DFT results

optB88-vdW gives D019 WCo3 (space group P6_3/mmc) (-3% biaxial strain in the (10-10) plane) a magnetic moment of 0.18 μB/atom.